Simulation summary

* Pd9PtNb2 in P4/mmm, neutral V_Pd center (site 3 of 4), calculated in a cell of 24 atoms: r²SCAN density of states within about 0.4 eV of the Fermi level 0.495 states/eV per atom
* rock-salt indium(II) telluride, Ta_In center, 1-in-16 replacement: r2SCAN+SOC density of states within about 0.4 eV of the Fermi level 0.418 states/eV per atom
* AgBaI3 (001) surface in C2/m, 10.2 Å thick film: optB88-vdW ionization potential 6.0 eV
* Co3Ni4Al7 in Pm, neutral C interstitial, 28-atom cell, from the pure elements: GGA-PBEsol defect formation energy 2.8 eV
* ordered In0.2Ga0.8P in R3m: r²SCAN hole mass (harmonic mean over directions) 0.288 m_e
* Pd2HfSi2 in I4/mmm, neutral V_Hf center, relative to the pure elements, supercell of 25 atoms: PET-OMAD-S (machine-learned potential) defect formation energy 3.2 eV
* NiIrCr, (010) thin film, thickness t ≈ 8 Å (ordered-cell indices), V substitution at the outermost Cr sites: HISS work function 5.2 eV
* Ac2MgO4 (100) surface in I4/mmm, 9.8 Å thick film: r2SCAN+D4 calculated smallest direct gap 2.431 eV
* CuAl2-type In2Ag, Na_In center, 1-in-16 replacement: DFT-LDA density of states within about 0.4 eV of the Fermi level 0.389 states/eV per atom
* PdK2F3Br (010) surface in Amm2, 9.9 Å thick film: r2SCAN+D3(BJ) electron affinity 3.9 eV
* ZrPd3Ge2 in Pmc21, Hf substituting for Zr, 1 in 4: GGA-PBEsol density of states within about 0.4 eV of the Fermi level 0.561 states/eV per atom
* Pt2ZrMg3 (110) surface in Pmc21, 7.4 Å thick film: GGA-PBEsol surface energy 1.5 J/m²